Computed values

SrRhIrP₂ (P3₂21); DFT-r2SCAN; average Sr Bader charge: 1.43 e; average Rh Bader charge: -0.26 e; average Ir Bader charge: -0.58 e; average P Bader charge: -0.29 e
Mg₆GaSi (Amm2); DFT-r2SCAN; intraband plasma frequency: 5.41 eV; square root of the mean-square Fermi velocity: 7.69 ×10⁵ m/s; resistivity–mean free path product (ρλ): 14.1 ×10⁻¹⁶ Ω m²; plasma frequency along the direction where it is lowest: 4.84 eV; largest principal value of ωp: 6.29 eV; electrical resistivity times electron mean free path (ρ·λ) for transport along the best axis: 11.6 ×10⁻¹⁶ Ω m²
Ga₄SnS₇ (Pc); r2SCAN shifted to the HSE06 gap; refractive index in the long-wavelength limit: 2.39; high-frequency relative permittivity: 5.71; index of refraction at 589 nm: 2.52; long-wavelength refractive-index anisotropy: 0.059; Δn(589 nm): 0.083; reciprocal dispersive power: 15
SrCuSbTe₃ (P2₁/m); r2SCAN+rVV10 shifted to the HSE06 gap; computed excess of the optical onset over the energy gap: 0.46 eV; direct optical absorption onset E_onset at 10 μm⁻¹: 2.04 eV; optical absorption coefficient for vertical transitions at a wavelength of 589 nm: 12 per μm; limiting efficiency of a 0.5-micrometre-thick solar cell based on the direct absorption spectrum: 20.0 %
Ca₂Pd₅SnGe₂ (P4/mbm); DFT-r2SCAN; real part of the dielectric function at 633 nm: -8.2; imaginary part of the relative permittivity at 633 nm: 13
HfTi₂B₆ (P6/mmm); DFT-r2SCAN; intraband plasma frequency: 3.92 eV; square root of the mean-square Fermi velocity: 6.91 ×10⁵ m/s; resistivity–mean free path product (ρλ): 23.1 ×10⁻¹⁶ Ω m²; plasma frequency along the direction where it is lowest: 3.77 eV; largest principal value of ωp: 3.99 eV; electrical resistivity times electron mean free path (ρ·λ) for transport along the best axis: 21.8 ×10⁻¹⁶ Ω m²
Ca₂MgAu₃ (P3̄m1); DFT-r2SCAN; V/N: 22 A^3/atom
Sc6SnSb5 (C2/m); r2SCAN+rVV10; bulk modulus: 71 GPa
TiCoPtCu (Pmmm); DFT-r2SCAN; Cu 3d orbital occupancy per atom: 9.7; mean energy of the filled copper 3d states measured from the Fermi level: -3.55 eV
Rb2ThPuTe4 (P2/m); r2SCAN+rVV10; magnitude of the Pu spin magnetic moment with spin-orbit coupling: 5.12 μB
Rb3Li2F5 (I4/mmm); DFT-r2SCAN; me*: 0.58 m_0
Ca2Pd8As (Amm2); DFT-r2SCAN; interband imaginary permittivity ε″ at 0.5 eV: 56; interband imaginary permittivity ε″ at 0.75 eV: 46; interband imaginary permittivity ε″ at 1 eV: 43; interband imaginary permittivity ε″ at 1.25 eV: 33; interband imaginary permittivity ε″ at 1.5 eV: 28; interband imaginary permittivity ε″ at 2 eV: 20
CoPtIrO₆ (P3̄1c); r2SCAN+U; net spin moment: 0.0 μB per atom
C13H14ClN3O3 (P-1); r2SCAN+rVV10; average QTAIM atomic volume of C: 9.7 Å³; average QTAIM atomic volume of H: 4.4 Å³; average QTAIM atomic volume of O: 18.2 Å³; average QTAIM atomic volume of N: 13.2 Å³; average QTAIM atomic volume of Cl: 28.1 Å³
Cs2CuAsO4 (P21/m); DFT-r2SCAN; minimum As–O interatomic distance: 1.68 Å; minimum Cu–O interatomic distance: 1.82 Å; minimum Cs–O interatomic distance: 3.01 Å
Ge₅SbTe₇ (Cm); DFT-HSE06; computed SOC-corrected band gap: 0.00 eV
KBeAsO4 (I-4); DFT-r2SCAN; average K Bader charge: 0.87 e; average Be Bader charge: 1.77 e; average As Bader charge: 2.90 e; average O Bader charge: -1.39 e
triclinic DCPA (P1); r2SCAN shifted to the HSE06 gap; refractive index at 589 nm at 45° to the c axis: 1.62; refractive index at 589 nm at 46° to the c axis: 1.64; n(589 nm) at 44° from the a axis: 1.65
Rb₃MgI₅ (I4/mcm); r2SCAN+rVV10; V/N: 43 A^3/atom
PdIn (C2/m); DFT-r2SCAN; CIELAB lightness L*: 78; CIELAB a*: 8; b* value: -1; chroma C*: 8
LiLa₂Te₄ (P2₁/m); r2SCAN+rVV10; La 5d orbital occupancy per atom: 1.9; La 4f orbital occupancy per atom: 0.2; mean energy of the filled lanthanum 4f states measured from the Fermi level: -2.18 eV; Te 5s orbital occupancy per atom: 1.7; mean energy of the filled tellurium 5s states measured from the Fermi level: -11.35 eV; Te 5p orbital occupancy per atom: 4.5
CuAuAl2Se4 (I-42m); DFT-r2SCAN; formation energy: -0.6 eV atom⁻¹
Na₂TeCl₅ (Cmcm); r2SCAN+rVV10; λ at the reflectance dip: 400 nm; reflectance R(λ_dip): 12 %
Ba₃SrPa₂O₉ (C2); DFT-r2SCAN; me*: 19.00 m_0